Calculated properties

At the DFT (r2SCAN) level, an O atom (bonded to 3 In and 1 Ga; 2.71 Å from the defect) at an O vacancy holding two H (charge 0; as two H on metals; the missing O was bonded to 3 In and 1 Ga; nearest metals In at 2.1 Å, Ga at 2.2 Å, In at 2.3 Å, In at 2.4 Å and In at 3.3 Å) in a-In-Ga-O (cation ratio In:Ga = 3:1) (remark: not checked against measurements; a learned potential made the glass; with the core hole its sign may differ) shows an O 1s binding energy shift in the initial-state approximation, relative to the O mean in the pristine film of 0.12 eV and a change in the atom's initial-state O 1s binding energy on introducing the defect of 0.33 eV.
According to r2SCAN with semicore states, a Ga atom (bonded to 4 O at 1.79 to 1.87 Å) in non-crystalline In–Ga–Zn oxide with [In]:[Ga]:[Zn] = 5:1:3 (quenched, defect-free, sample ID 5) (remark: such values missed their lab check; a learned potential made the glass) has a ⁷¹Ga quadrupole coupling constant (C_Q) of 8.8 MHz.
At the optB88-vdW on rev-vdW-DF2 geometries level, an ordered monolayer of the phosphonic acid C11H23O3P (R-PO(OH)2 → RPO3H* + H*, R = undec-10-enyl, H* on a surface anion) on pristine GaN(10-10) (3.04 molecules/nm², 1 per cell) (remark: this kind of calculation missed its lab check; such changes were mostly too negative; protons moved, so the layer isn't quite the equation's product) shows a ΔΦ (vacuum level shift, no band bending) of 0.70 eV.
According to DD-PBE0 on HSE06 geometries, the complex formed by an Al substitutional on Hf and H in an interstitial position in ordered Hf0.5Zr0.5O2 [Pc] (polar orthorhombic phase, Hf and Zr in alternate (001) planes, charge +1, spin 1/2, about C1 symmetry, nucleus: O with 1 H at 0.98 Å, 1 Al at 1.94 Å, 1 Zr at 2.43 Å and 1 Hf at 2.59 Å, 2.48 Å from the atom with the most spin) (remark: a lower, rearranged state exists) has an isotropic ¹⁷O HFCC of -22.1 MHz, a ¹⁷O dipolar hyperfine coupling T (A∥ = a_iso + 2T) of -12.3 MHz, a CQ(¹⁷O) of -4.73 MHz and a ∫(ρ↑ − ρ↓) dV over the atom's Voronoi cell of 0.064 electrons.
According to DFT (r2SCAN), V migration by the vacancy mechanism in TaN [P-62m] (on Ta's site, paired with a vacancy of Ta) has a Q_Bader(V), lowest-energy state of 1.24 e, a local magnetic moment on V in the most stable configuration of 0 μB, a relaxation volume in the lowest-energy state of -6.8 Å3 and a nearest vanadium-nitrogen separation in the lowest-energy state of 1.96 Å.
At the rev-vdW-DF2 level, Ir(C2H4)2Cp adsorbed on Ir(211) precovered with 7.7 O per nm² (1.82 nm² cell) shows a net atoms-in-molecules (AIM) charge of the adsorbate of 0.72 e, an adsorption-induced work function change of -1.60 eV and a maximum harmonic vibrational wavenumber of the adsorbate of 3159 1/cm.
At the DFT (LDA) level, parallel CdI2-type ZnBr2-on-PtSe2 bilayer in AbC BcA registry (site order bottom to top, uppercase = anion, coherently strained layers) (remark: not checked against measurements) shows a stacking energy relative to AbC AbC of -4.05 meV per unit cell, an interlayer separation measured between the facing planes of atoms of 3.036 Å, a potential step (top vacuum minus bottom vacuum) of 196.8 mV, an interlayer shear mode frequency in the rigid-layer approximation of 15.1 1/cm and a rigid-layer breathing mode frequency of 28.5 1/cm.
At the DFT (r2SCAN) level, Mg_Ir at the Σ5 (310)[001] STGB of CsCl-type IrAl (Ir substitutional site, 2.1 Å off the boundary plane, 1 solute/0.85 nm²) (remark: not checked against measurements) shows a solute segregation energy, referenced to a substitutional site in bulk IrAl (negative values favour segregation) of -0.46 eV.
At the hybrid DFT (HSE06) level, the complex formed by an Al substitutional on Si and an Al substitutional on Si in 4H-SiC (4H polytype, charge -1, spin 1/2, on the hexagonal site of Si and the hexagonal site of Si, about Cs symmetry, nucleus: C with 2 Si at 1.83 to 1.84 Å and 2 Al at 2.00 Å, with the most spin) shows an A_iso(¹³C) of 25.5 MHz, a b(¹³C) (where A∥ = a + 2b) of 34.9 MHz, a ∫(ρ↑ − ρ↓) dV over the atom's Voronoi cell of 0.354 electrons, a spin-up minus spin-down s occupation in the atom's PAW sphere of 0.010 electrons and a site-projected net spin of p character (PAW sphere) of 0.198 electrons.
According to PBEsol on r2SCAN+rVV10 geometries, a shorted capacitor of wurtzite AlN (0001) between O-ended RuO2(101) electrodes (8 cation planes thick, rutile RuO2 strained to fit the film, single domain, polarized from bottom to top, with one N moved from the film's outermost layer into the electrode at the top interface, one per 50 Å², neutral cell) (remark: not checked against measurements; an electrode reconstructed) has an energy to remove that N from the film and insert it into the electrode of 5.98 eV.
According to DD-PBE0 on HSE06 geometries, the complex formed by a Ga substitutional on Al and an O vacancy defect in theta-Al2O3 (charge -1, spin 1/2, on the Al site with 4 O at a mean 1.77 Å and the O site with 3 Al at a mean 1.79 Å, about C1 symmetry, nucleus: Al with 3 O at 1.81 to 1.88 Å and 1 Ga at 2.42 Å, 2.99 Å from the atom with the most spin) (remark: the isotropic part lacks core polarization) has an isotropic ²⁷Al HFCC of -1.66 MHz and a ²⁷Al anisotropic hyperfine constant b (A∥ = a + 2b) of 17.5 MHz.
According to rev-vdW-DF2, an ordered monolayer of the phosphonic acid C12H24F3O3P (R-PO(OH)2 → RPO3H* + H*, R = 12,12,12-trifluorododecyl, H* on a surface anion) on bare AlN(10-10) (3.24 molecules per nm², 1 per cell) (remark: this kind of calculation missed its lab check; such changes were mostly too negative; protons moved, so the layer isn't quite the equation's product) has a ΔΦ (vacuum level shift, no band bending) of 1.50 eV.
At the r2SCAN+rVV10 level, an Al atom (in C4H10Al; bonded to 2 C, and to 2 O of the surface) of the adsorbed product of the step O-H* + AlEt3 → O-AlEt2* + C2H6 on hydroxylated (0001) slab of hexagonal La2O3 (OH coverage: 10.0 nm⁻²) (adsorbate coverage of 0.83 per nm²) (remark: one of several forms of this termination; the surface is metastable, as it has a lower form; the product may have lower forms) shows a distance from Al to its nearest bonded C neighbour of 2.00 Å, a longest Al–C bond length of 2.01 Å, a shortest adsorbate–surface Al–O distance of 1.77 Å, a d_max(Al–O_surf) of 1.82 Å and a height h above the top non-H atom of the adsorbate-free slab of 0.9 Å.
At the r2SCAN+rVV10 level, one H2 molecule on free-standing pristine monolayer InSe (at the transition state for passing through) shows a pore expansion (mean in-plane displacement of the nearest atoms away from the guest) of 0.09 Å.
According to DFT (r2SCAN), the complex formed by an O vacancy defect and H in an interstitial position in ZrSiO4 [I41/amd] (charge state -1) (remark: such values missed their lab check) has an initial-state chemical shift of the oxygen 1s binding energy for one atom 2.3 Å from the centre of the defect, referenced to the perfect lattice of -0.20 eV, an initial-state chemical shift of the oxygen 1s binding energy for one atom 2.4 Å from the centre of the defect, referenced to the perfect lattice of -0.41 eV, an initial-state chemical shift of the oxygen 1s binding energy for one atom 2.6 Å from the centre of the defect, referenced to the perfect lattice of -0.31 eV, an initial-state chemical shift of the oxygen 1s binding energy for one atom 2.7 Å from the centre of the defect, referenced to the perfect lattice of -0.42 eV, an initial-state O 1s core-level binding-energy shift relative to the perfect crystal (single atom 2.8 Å from the defect center, lower value of the 2 inequivalent sites at that distance) of -0.51 eV and an O 1s BE(defective) − BE(pristine), initial state only, single atom, higher-valued of 2 kinds of site at 2.8 Å from the defect centre of -0.10 eV.
At the DFT (LDA) level, La- and W-codoped o-ZrO2 (Pca2₁), La at 6.25% and W at 3.12% of the cation sublattice (σ = 0, Zr29La2WO64 SQS (one configuration), homogeneous P reversal through Pbcm, O anions traversing the metal planes) (remark: the same calculation in r2SCAN+rVV10 missed its lab check; real films switch at far lower fields) shows an intrinsic coercive field from the maximum slope of the switching path, forward of 14.6 MV/cm and a theoretical intrinsic coercivity from the steepest slope of the polarization-reversal path, backward of 14.6 MV/cm.
According to ωB97M-V/SMD//B3LYP-D4, the first transition state in the aqueous cleavage of the Si-O bond of Si(C6H5)(OH)2-OSiH3 (a cluster model of a low-k film or a silane's monolayer) by water (helped by H3PO4) (3 further explicit waters, etchant at 1 mol/L, associative path; at this point: Si-O forms) has a WBI of the Si–O bond to the leaving group of 0.61, a q_IAO(central Si) of 1.78 e, a charge of the departing O atom in the intrinsic atomic orbital basis of -0.99 e and a Si-O WBO (bond being formed) of 0.21.
According to DFT (r2SCAN), interstitial Pd in amorphous Cu50Zr50 (initially placed in the largest voids and relaxed, averaged over sites) (remark: this method missed its lab check; a learned potential made the glass; other atoms move most in some hops; single hops understate the barrier to diffusion) has an Em of the easiest single hop of 0.65 eV.
According to harmonic transition-state theory on optB88-vdW//rev-vdW-DF2, the reaction Mo(CH2CHCH2)Cp(CO)2* + O* → Mo(CH2CHCH)Cp(CO)2* + OH* on Mo(110) precovered with 4.6 O per nm² (1.75 nm² of surface per periodic cell) (remark: the same calculation in rev-vdW-DF2 missed its lab check on clean surfaces' barriers; may be too fast, as any rise to the separated fragments isn't counted) has a 200 °C forward rate constant per site at unit coverages, log10(k/s⁻¹) of -3.3, a 300 °C forward rate constant per site at unit coverages, log10(k/s⁻¹) of -0.5 and a 400 °C forward rate constant per site at unit coverages, log10(k/s⁻¹) of 1.5.
According to r2SCAN on HSE06 geometries, a S substitutional on O in quartz-type GeO2 (charge +1, spin 1/2, about C1 symmetry, nucleus: O with 2 Ge at 1.74 to 1.75 Å, 2.98 Å from the atom with the most spin) (remark: a lower, rearranged state exists; in a test radical the isotropic part was over 25% off the all-electron value) has an isotropic ¹⁷O HFCC of -11.7 MHz and a ¹⁷O dipolar hyperfine coupling T (A∥ = a_iso + 2T) of -6.29 MHz.
According to RPBE, a single Sn adatom on bare RuAl(110) (remark: the same calculation in r2SCAN+rVV10 missed its lab check on metal adatoms) has an Ead, free-atom reference (negative for exothermic adsorption) of -3.813 eV.
According to DFT (r2SCAN), Zr→Al substitution (Zr in place of Al) at the Σ3 (112)[1-10] symmetric tilt GB in CsCl-structure RhAl (Al substitutional site, 1.3 Å off the boundary plane, 1 solute/0.87 nm²) (remark: not checked against measurements) has a solute segregation energy, referenced to a substitutional site in bulk RhAl (negative values favour segregation) of -0.37 eV.
According to r2SCAN+rVV10, the reaction NH3(g) → N(surface) + 3/2 H2(g) on Rh(111) + 4.0 N/nm² (adsorbed on the bare surface) (simulation cell with a 0.75 nm² cross-section parallel to the surface) (remark: this method missed its lab check; its electronic state is in doubt; r2SCAN+rVV10's magnetism here may be an artefact) has a mean energy of reaction for building up this coverage from zero of 0.50 eV.
According to ωB97M-V/C-PCM//B3LYP-D4, Si–N bond cleavage by aqueous H2PO4⁻ in the silicon nitride cluster model Si(NHSiH3)(NH2)2-NHSiH3 (associative attack at 1 molar etchant, with 3 more water molecules included explicitly) (remark: this method missed its lab check) has a Gibbs energy ΔG of the Si–N bond-breaking transition state TS3 at 25 °C referenced to infinitely separated reactants of 22.8 kJ/mol and a product-complex free energy at 25 °C, referenced to the free reactants of -18.9 kJ/mol.
According to r2SCAN ΔSCF, an O atom (bonded to 2 Al at 1.72 to 1.86 Å and 1 La at 2.29 Å; bonded to the added La; 3.5 Å into the amorphous Al2O3 from the electrode's outer plane) at La on Al's site (2.4 Å into the amorphous Al2O3 from the electrode's outer plane) in a stack of a-Al2O3 between two Mo(110) contacts (6.2 extra O/nm²) (remark: atoms' shifts narrowly missed their lab check; one small model of the interface; the stack has a lower, rebuilt form) has a defect-induced shift in the O 1s binding energy of the same atom of -0.63 eV.
At the rev-vdW-DF2 level, the reaction Ni(dmap)2* + H* → Ni(dmap)* + Hdmap* on Ni/Si-terminated NiSi(010) (axes b < a < c) (Hdmap: 1-dimethylamino-2-propanol, dmap: 1-dimethylamino-2-propoxide) (remark: this method missed its lab check; the surface itself rearranges; the path's real top is probably higher; only an estimate, as no saddle converged) shows a reaction barrier referenced to the separately adsorbed reactants of 0.67 eV.
According to HSE06 on r2SCAN geometries, a Zn atom (bonded to 4 O; 3.88 Å from the defect) at an O vacancy with one H 2.2 Å away (charge -1; as H on metal; the missing O was bonded to 1 Ga and 3 Zn; the metals nearest to the vacant site are Zn at 1.5 Å, Zn at 1.9 Å, Zn at 2.1 Å, Ga at 2.3 Å and Ga at 3.4 Å) in a-Ga-Zn-O (cation ratio Ga:Zn = 1:1) (remark: such values missed their lab check; a learned potential made the glass; the structure isn't a minimum in HSE06; metals trap two of the electrons) has a C_Q(⁶⁷Zn) of 14.6 MHz.
According to r2SCAN-D4//ωB97X-D3(BJ), the gas-phase ion-pair formation e⁻ + FeCpEt(CO)2 → FeCp(CO)2⁻ + C2H5⁺ + e⁻ (remark: not checked against measurements; the double hybrid and the other functionals disagree) has a thermochemical threshold Eth(0 K) of 8.50 eV.
At the DFT (r2SCAN) level, interstitial Ge in amorphous Ta2O5 (q = +4, cell-to-cell mean) (remark: a learned potential made the glass) shows a QTAIM charge of Ge at the start of migration of 2.53 e, a net spin moment at the start of migration of 0.0 μB, a shortest interatomic distance to Ge in the initial state of migration of 1.76 Å and a host strain energy at the start of the migration path of 8.40 eV.
At the r2SCAN+rVV10 level, a Cl atom (in Cl5W; bonded to W; Cl-W 2.32 Å; one of 2 alike) of reacted WCl6 (split into Cl5W (on Hf and O) and Cl (on Hf)) on hydroxylated monoclinic HfO2(-111) surface (2.3 terminal OH/nm², 2.3 bridging OH/nm²) (adsorbate coverage of 0.76 per nm²) (remark: other products may be lower) shows a height h above the top non-H atom of the adsorbate-free slab of 3.9 Å.
According to hybrid DFT (HSE06), the complex formed by a Zr substitutional on Ga and an O vacancy defect in beta-Ga2O3 [C2/m] (on an Ga site with 6 O neighbours (mean 2.00 Å) and an O site with 4 Ga neighbours (mean 2.01 Å), total moment 1 μB at q = +2 and 0 μB at q = +1, metastable geometry at q = +2 and +1) (remark: one charge is never the lowest (negative U); the pair isn't bound at some charges; such values missed their lab check) has a ΔE_rel at q = +2, initial geometry q = +1 of 1.22 eV, a Huang–Rhys factor on the q = +2 potential energy surface, starting from the q = +1 structure of 43, an effective mode energy in charge state +2, one-dimensional +2/+1 configuration coordinate of 24 meV, a ΔE_rel at q = +1, initial geometry q = +2 of 1.22 eV, a Huang–Rhys factor on the q = +1 potential energy surface, starting from the q = +2 structure of 38 and an effective mode energy in charge state +1, one-dimensional +2/+1 configuration coordinate of 27 meV.
According to DFT (r2SCAN), Ca- and Nb-codoped o-ZrO2 (Pca2₁), Ca at 6.25% and Nb at 12.5% of the cation sublattice (zero external stress, random alloy modelled by one Zr26Nb4Ca2O64 SQS) (remark: not checked against measurements) has a Hill-averaged bulk modulus of 186 GPa and a G_VRH of 94 GPa.